First-principles data

## a free-standing (110) film of 6 cation layers cut from tetragonal (P42/nmc) Hf0.5Zr0.5O2, indexed on a 3.6 × 3.6 × 5.2 Å cell, Hf and Zr in alternate planes, at +1.5% biaxial strain, bare, held to its symmetry
r²SCAN+rVV10 results
remark: this method missed its lab check; keeps its phase only while its symmetry is held
surface relaxation of the metal-layer spacing d_1,2 compared with the bulk crystal (first layer outermost, mean of both surfaces): 2.1 %
surface relaxation of the metal-layer spacing d_2,3 compared with the bulk crystal (first layer outermost, mean of both surfaces): 1.1 %
surface relaxation of the metal-layer spacing d_3,4 compared with the bulk crystal (first layer outermost, mean of both surfaces): 0.6 %

## Mo(110)-(2×1)-O (θ = 1/2, 3-fold hollow sites), surface Mo atom (bonded to O and 10 Mo, and to O of the adsorbate; 1.1 Å below the adsorbate-free surface's top heavy atom) beside intact adsorbed MeOH, areal coverage of 0.89 per square nanometer
PBEsol ΔSCF on r²SCAN+rVV10 geometries results
Mo 3d5/2 core-level binding energy (CLBE, Fermi-level reference, aligned to one measured peak): 228.14 eV
Mo 3d5/2 core-level shift with respect to the substrate line: 0.24 eV

## wurtzite AlN with Nd on 4.17% of the cation sites, stress-free, one quasi-random Al46Nd2N48 cell
r²SCAN+rVV10 results
remark: not checked against measurements
lattice parameter a: 3.137 angstrom
unit-cell parameter c: 5.022 angstrom

## alpha-Ga₂O₃, point defect Si_Ga, charge state +1
DFT (PBEsol) results
on-site IFC of Si (softest axis): 21.5 eV/Å²
on-site IFC of Si (intermediate axis): 24.3 eV/Å²
on-site spring constant k_max of silicon in the direction of greatest stiffness: 24.3 eV/Å²

## bare Mo(110) versus amorphous SiO2 with 4.1 OH per nm², initial uptake of tetrakis(dimethylamido)molybdenum after the inhibitor acetylacetone (enol) (100 Pa; a layer with a one-molecule gap in each cell wherever it stays), precursor at 10 Pa
transition-state theory on optB88-vdW//r²SCAN+rVV10 (no better than guessing on published processes) results
remark: r2SCAN+rVV10 missed its lab check on sticking probabilities; first steps on ideal surfaces, not a film's selectivity; one patch of a glass that a learned potential made; the slab has a lower form; this approach missed its lab check on selectivity; uptake on Mo(110) may be too high; uptake on SiO2 may be too high
log10 of the Mo(110)/SiO₂ uptake rate ratio at 150 °C: -7.9
log10 of the Mo(110)/SiO₂ uptake rate ratio at 250 °C: -8.2
log10 of the Mo(110)/SiO₂ uptake rate ratio at 350 °C: -8.3

## gas-phase reaction SbH2(nPr) → SbH + C3H8
PBE0-D3(BJ) results
remark: not checked against measurements
molar enthalpy of reaction, Δ_rH_m, at 298 K: 67.9 kJ/mol
reaction entropy change at 298 K, 1 bar: 135 J/(mol K)

## amorphous Na2Si2O5, reaction Na-O + H2O → Na-OH + H-O of one molecule with one Na-O bond, at one 2.2 Å bond picked as typical, with the attacked Na bonded to 6 O, and the leaving O to 1 Si and 3 Na at angles of 93°, 103° and 124° to the bond
r²SCAN+rVV10 results
remark: a learned potential made the glass; other bonds change too; the attacked bond doesn't fully break
zero-point energy correction to the transition-state energy relative to the free gas and the empty glass: 0.10 eV
ΔZPE of reaction (vs. free molecule + bare glass): 0.12 eV

## clean (11-20) surface of GaN, reaction N2H4(g) → N2H3* + H* (dissociative adsorption; N2H3 goes to the Ga atom and H to the N atom) at two bonded surface atoms (bare Ga and bare N), simulation cell of area 1.14 nm²
RPBE//r²SCAN+rVV10 results
remark: r2SCAN+rVV10 missed its lab check on barriers
activation energy Ea measured from the adsorbed state: 1.34 eV
TS energy relative to isolated reactants: 0.26 eV
reverse activation energy: 1.33 eV

## clean TiN(100), etch step *NH2 + *NH → *N + NH3(g) (NH3 forming from NH2 and a neighbouring NH; once the site has reacted with 3 HCl), cell area 1.16 nm²
RPBE//r²SCAN+rVV10 results
remark: not checked against measurements; its electronic state is in doubt
E_des of the gaseous product: 0.68 eV

## non-crystalline In–Ga–Zn oxide with [In]:[Ga]:[Zn] = 3:1:2, O atom (bonded to 3 In; 3.48 Å from the defect) at interstitial H (charge +1; as a hydroxyl; nearest metals Zn at 2.5 Å, Ga at 2.5 Å, In at 2.6 Å, In at 2.8 Å and In at 2.9 Å)
LAK on r²SCAN geometries results
remark: such values missed their lab check; a learned potential made the glass
nuclear quadrupole coupling constant C_Q of ¹⁷O: 3.51 MHz

## alpha-Si3N4 in P31c, Mn on Si's site, on the 6c site with 4 N neighbours at a mean 1.74 Å
DD-RSH-CAM results
remark: this charge state isn't settled
d_min(Mn–N), q = +3: 1.79 angstrom
off-center distance of the Mn dopant, charge state +3: 0.20 angstrom
d_min(Mn–N), q = +1: 1.79 angstrom
off-center distance of the Mn dopant, charge state +1: 0.16 angstrom
d_min(Mn–N), q = 0: 1.78 angstrom
off-center distance of the Mn dopant, charge state 0: 0.14 angstrom

## gaseous [AlI3]2, name: aluminium triiodide dimer
ωB97X-D3(BJ) results
vibrational zero-point energy: 0.193 eV
minimum harmonic frequency ω_min: 15 cm^-1
maximum harmonic wavenumber ν̃_max: 460 cm^-1

## clean Si(001)-2×1, strained by +3.0% in its plane, reaction Si2H6(g) → Si2H5* + H* (dissociative adsorption) at the two atoms of one dimer (bare Si and bare Si), 2.51 nm² cell
HSE06-D3(BJ)//r²SCAN+rVV10 results
remark: not checked against measurements
E_ads of the unreacted molecule (negative = bound): -0.81 eV
reaction energy relative to the separated reactants: -2.72 eV

## P42/nmc Hf₀.₅Zr₀.₅O₂ containing 3.12 cation% Al, 3.12 cation% Ga and compensating vacancies on 1.56% of O sites, zero external stress, random alloy modelled by one Hf₁₅Zr₁₅AlGaO₆₃ SQS
r²SCAN+rVV10 results
remark: the tetragonal cell is distorted, and is tetragonal only on average; the atoms moved further after the cell was relaxed, which leaves some stress
effective coordination number of gallium: 4.0
average bond distance of Ga to its bonded neighbors: 1.896 angstrom
effective coordination number of oxygen: 3.1
average bond distance of O to its bonded neighbors: 2.111 angstrom

## 2H-WSe₂, point defect Pd_W
r²SCAN+rVV10 results
remark: this charge state isn't settled
QTAIM charge of the Pd atom with the defect in the +1 charge state: 0.13 e
QTAIM charge of the Pd atom with the defect in the 0 charge state: 0.12 e
QTAIM charge of the Pd atom with the defect in the -2 charge state: 0.12 e

## indium gallium oxide (amorphous, 3 In per 1 Ga), O atom (neighbours In at 2.07 Å (which has 4 O), In at 2.15 Å (6 O), In at 2.20 Å (6 O); 2.83 Å from the defect) at an O vacancy (charge 0; the missing O was bonded to 2 In and 1 Ga; nearest metals Ga at 1.6 Å, In at 2.0 Å, In at 2.2 Å, Ga at 3.0 Å and In at 3.5 Å), 1 eV smearing, energy calibration from the experimental ZnO peak position
LAK with a full core hole on r²SCAN geometries results
remark: not checked against measurements; a learned potential made the glass
maximum cross-section σ_max of the 1st of 3 O K-edge absorption peaks: 1.10 Mb
O K-edge XAS intensity at the top of peak 2 of 3 (as a cross section): 0.45 Mb
absolute height of the 3rd of 3 oxygen K-edge absorption peaks: 0.46 Mb

## alpha-cristobalite SiO₂ (101) surface bearing 4.9 F per square nanometre, etch step (*O)SiF3 + *Si-F → *O-*Si + SiF4(g) (SiF4 leaving, with a neighbour's F; once the site has reacted with 2 HF), cell area 1.63 nm²
RPBE//r²SCAN+rVV10 results
remark: not checked against measurements
ΔE_rxn before desorption of the products: 2.47 eV

## gas-phase TaCl₅ + Al(C₂H₅)₃ ligand-exchange product complex before dissociation into Ta(C₂H₅)Cl₄ and Al(C₂H₅)₂Cl, multiplicity: singlet
PBE0-D3(BJ)//ωB97X-D3(BJ) results
remark: not checked against measurements
enthalpy relative to the separated reactants at 298 K: -125.3 kJ/mol

## a free-standing (100) film of 6 cation layers cut from monoclinic (P21/c) HfO2, with 3 H2O taken up on each face per 27 Å² cell
r²SCAN+rVV10 results
remark: not checked against measurements; some molecules are loosely bound and turn easily; sensitive to the arrangement of H
⟨M–O⟩ bond length of 4-coordinated O at the lower-vacuum-level termination: 2.17 angstrom
average Bader charge QB of oxygen with 4 neighbouring cations at the face where the vacuum level is lower: -1.34 e
mean bond distance of OH attached to 1 cation on the side with the lower vacuum level: 2.02 angstrom
average Bader charge of OH bonded to 1 cation on the surface with the lower vacuum level: -0.66 e
average cation–OH bond length for OH coordinated to 2 cations on the lower-vacuum-level face: 2.12 angstrom
mean q_Bader of OH bound to 2 cations (face with lower E_vac): -0.67 e

## CaF₂ in Fm-3m, cubic, point defect Hᵢ, lowest formation energy configuration for each q
r2SCAN meta-GGA results
remark: not checked against measurements
(+1/-1) charge transition level above the VBM: 4.86 eV
pressure coefficient of ε(+1/-1) − EV: 5 meV/GPa
d[EC − ε(+1/-1)]/dP: 63 meV/GPa

## C on O's site in a stack of amorphous HfO2 between TiN(001) electrodes with 5.2 more O per nm², 8.1 Å from the electrode's outer plane at interface 1, in the amorphous HfO2, at a site bonded to 4 Hf, 8.6×10¹³ per cm²
r2SCAN meta-GGA results
remark: one site in one model; the defect moves or rebonds away from this site; includes another atom's leaving its site; includes a wider rearrangement of the stack; not checked against measurements
defect formation energy at the Fermi energy of the electrode relative to graphite and O₂ molecules: 7.72 eV

## the reaction CNH2* → NH2* + C* on Si-terminated NbSi2(10-12)
rev-vdW-DF2 results
remark: this method missed its lab check; the surface itself rearranges
activation barrier relative to the adsorbed reactant: 1.15 eV

## otherwise H-covered AlN(0001)-2×2 with N adatoms, reaction NH2* + H* → NH3(g) (recombinative desorption) at an adatom and the nearest rest atom (N-H and Al-NH2), simulation cell of area 1.00 nm²
r²SCAN+rVV10 results
remark: not checked against measurements
ΔE_rxn (to separated products): 3.74 eV
reaction energy (to the adsorbed products, before desorption): 1.89 eV
gaseous product desorption energy: 1.85 eV

## electron-impact fragmentation of TaO₂(OH) gas into the positive ion TaO₂⁺ and the negative ion OH⁻
r²SCAN-D4//ωB97X-D3(BJ) results
remark: not checked against measurements
Eth (thermochemical, 0 K): 11.98 eV

## a single P adatom on bare InP(110)
HSE06//r²SCAN+rVV10 results
remark: the same calculation in r2SCAN+rVV10 missed its lab check on barriers
Ed (hopping, easiest direction): 0.742 eV
surface migration energy by the hopping mechanism, second easiest direction: 0.940 eV

## Sc/P co-substituted Pca2₁ HfO₂ (Sc on 9.38% of cation sites, P on 9.38% of cation sites), zero external stress, random alloy modelled by one Hf₂₆Sc₃P₃O₆₄ SQS
HSE06 hybrid DFT results
remark: not checked against measurements
lattice parameter a: 5.298 angstrom
unit-cell parameter b: 5.023 angstrom
unit-cell parameter c: 5.076 angstrom

## alpha-Al2O3 in R-3c, Cu on Al's site, charge +1, spin 1/2, about C1 symmetry, nucleus: Cu with 6 O at 1.86 to 1.99 Å, part of the defect and with the most spin
r²SCAN on HSE06 geometries results
remark: transition-metal guests' couplings missed their lab check; the orbital term is left out, and may be large
anisotropic part (A∥ − A_iso)/2 of the ⁶³Cu hyperfine interaction: -143 MHz

## HF-induced splitting of Ge(SiH₃)₂(OH)-SiH₃ (SiGe model cluster) at its Ge–Si bond under aqueous conditions, 3 more waters included explicitly, 1 mol dm⁻³ etchant, proceeds directly with no adduct
ωB97M-V/SMD//B3LYP-D4 results
remark: this method missed its lab check; the change with temperature is unreliable; ωB97M-V's barriers for Ge and SiGe are far above those from measured etch rates
Gibbs free energy barrier at 80 °C (largest rise from the reactants or any preceding minimum): 167.7 kJ/mol
log10 of the Eyring rate constant per bond (s⁻¹) at 80 °C and 1 M etchant: -11.9

## decomposition step of surface-bound cyclic CH(O)CHCHCHCHCH to cyclic CCHCH(O)CHCHCH plus adsorbed H on Ir(111)
optB88-vdW//rev-vdW-DF2 results
remark: not checked against measurements
reaction energy E_rxn, non-interacting separate adsorbates: 0.60 eV

## monoanion [B(C₂H₃O₂)(OH)₃]⁻ in water solution, tetrahedral, singlet, ligand bound by 1 carboxyl O; ligand, in any protonation state: acetate
B3LYP-D4/C-PCM with 12 explicit outer waters results
average bond distance between B and the carboxyl O of the ligand: 1.561 angstrom
⟨r(B–OOH)⟩: 1.456 angstrom
nHB donated to outer-shell waters: 3
number of solute–outer water hydrogen bonds with the solute as acceptor: 6

## reaction Ti(CH2)* → Ti* + CH2* on Si-terminated C49-TiSi2(021) (axes a < c < b)
RPBE//rev-vdW-DF2 results
remark: this method puts whole depositions too far uphill
reaction energy E_rxn, non-interacting separate adsorbates: -0.14 eV

## amorphous In-Ga-Zn oxide (In:Ga:Zn = 5:1:3), Zn atom (bonded to 4 O; to 5 O without the defect; 2.96 Å from the defect) at interstitial H (charge -1; as a hydroxyl; nearest metals Zn at 2.6 Å, In at 2.6 Å, Zn at 3.0 Å, In at 3.0 Å and In at 3.2 Å)
r2SCAN meta-GGA results
remark: such values missed their lab check; a learned potential made the glass; it may ionize in a larger cell; metals trap two of the electrons, and in HSE06 such forms are almost never as stable as charge +1; includes a lasting rearrangement of the glass
⁶⁷Zn NMR quadrupolar coupling parameter C_Q: 33.5 MHz
EFG tensor asymmetry: 0.21